First-principles data

Compound  Symmetry  Theory  Electron effective mass [m_e]
Na2ZnGeCl6  R3  r2SCAN+SOC  0.85